Computed values

DFT (r2SCAN) gives α-PbO2-type GeO2 an electron effective mass of 0.25 m_e. DFT (r2SCAN) predicts that Cd2TiO4 (Pbam) has an electron effective mass of 0.35 m_e. r²SCAN+rVV10 gives Be2ZnI4Br2 (P4_2/m) an electron effective mass of 0.89 m_e. DFT (r2SCAN) gives GaInCdS4 (R3m) an electron effective mass of 0.21 m_e.